First-principles data

Cu-doped Σ9 (114)[1$\bar{1}$0] symmetric tilt grain boundary in bcc Mo, solute swapped for a Mo atom 1.3 Å from the plane of the boundary, one per 0.84 nm² of boundary area by r²SCAN (remark: this method missed its lab check) → energy change on moving the solute from a substitutional site in bulk Mo to the segregation site -0.61 eV